Q: What does DFT-LDA give for tetragonal TiIrRhAl6 [P4mm, No. 99] (remark: doubtful: it includes the strain energy of another functional's geometry)?
A: The formation energy is -0.45 eV per atom.

Q: What does SCAN+rVV10 give for TiTa2N [P4/nmm]?
A: The formation energy is -0.92 eV per atom.

Task: estimate the AM05 result for rhombohedral MnCdSe2 [R-3m, No. 166] (remark: doubtful: it includes the strain energy of another functional's geometry).
Answer: formation energy -0.25 eV per atom

Q: What does r²SCAN give for Pb4Se2STe [Pm] (remark: doubtful: it relaxed to a cell whose proportions differ from the given one's by over 8%)?
A: The formation energy is -0.52 eV per atom.

Q: What does PET-OMat-S (machine-learned potential) give for MgVFe4 [F-43m]?
A: The formation energy is -0.03 eV per atom.

Task: estimate the WC result for tetragonal ordered TiIn0.5Al0.5 [P4/mmm, No. 123].
Answer: formation energy -0.30 eV per atom

Q: What does SCAN give for tetragonal TaHfMoRh [P4mm, No. 99]?
A: The formation energy is -0.52 eV per atom.

Q: What does r²SCAN give for trigonal MgYNi2P2 [P-3m1, No. 164]?
A: The formation energy is -0.99 eV per atom.

Task: estimate the BLYP+D3(BJ) result for Mg2Hg2ZnS5 [Cm].
Answer: formation energy -1.18 eV per atom

Q: What does SCAN give for cubic K2HfNbO6 [Fm-3m, No. 225]?
A: The formation energy is -2.78 eV per atom.

Task: estimate the r2SCAN+rVV10 result for ScTlSSe [P-6m2].
Answer: formation energy -1.57 eV per atom

Q: What does DFT-LDA give for MgCd2Se3 [Cc]?
A: The formation energy is -0.77 eV per atom.

Task: estimate the r²SCAN result for SrCaSn2Te4 [P2/m].
Answer: formation energy -1.07 eV per atom

Q: What does r2SCAN+D3(BJ) give for monoclinic Y2In2Se5S [Cm, No. 8]?
A: The formation energy is -1.43 eV per atom.

Q: What does r2SCAN+rVV10 give for trigonal In5AlAs3P3 [P3m1, No. 156]?
A: The formation energy is -0.38 eV per atom.

Q: What does r²SCAN give for hexagonal Mg2ZnS3 [P6_3/mcm, No. 193]?
A: The formation energy is -1.39 eV per atom.

Q: What does r2SCAN+SOC give for orthorhombic SrLuCuS3 [Cmcm, No. 63]?
A: The formation energy is -1.94 eV per atom.

Q: What does GGA-PBEsol give for tetragonal Zr3C2N [I4/mmm, No. 139]?
A: The formation energy is -1.31 eV per atom.

Task: estimate the r²SCAN result for rhombohedral NaBrCl2 [R-3m, No. 166] (remark: doubtful: it relaxed to a cell whose proportions differ from the given one's by over 8%).
Answer: formation energy -0.98 eV per atom

Task: estimate the LAK result for rhombohedral CsNCO [R3m, No. 160].
Answer: formation energy -1.13 eV per atom

Task: estimate the HSE result for ScZrGe [P4/nmm].
Answer: formation energy -0.77 eV per atom

Q: What does PET-OMAD-S (machine-learned potential) give for trigonal Sn5Ge4Pb3 [P3m1, No. 156]?
A: The formation energy is 0.14 eV per atom.

Q: What does DFT-LDA give for RbCa4P2As [P4/mmm]?
A: The formation energy is -0.89 eV per atom.

Q: What does GGA-PBEsol give for orthorhombic ordered Ca0.25Sr0.75S [Cmmm, No. 65]?
A: The formation energy is -2.20 eV per atom.